Computed values

Mg2In2O5 [R3m], uniaxially strained by -1.5% along [0001] / r2SCAN / V/N: 12.8 Å³ per atom
LaYPtCu [Amm2] / r2SCAN / formation energy per atom: -0.76 eV/atom
VMoN2 [Pnnm] / OFR2 / density of states within about 0.2 eV of the Fermi energy: 0.480 states/eV per atom
LiRh2NiC [P4/mmm] / MACE-MPA-0 (machine-learned potential) / softest optical mode frequency at q = 0 (negative if unstable): 75.60 cm⁻¹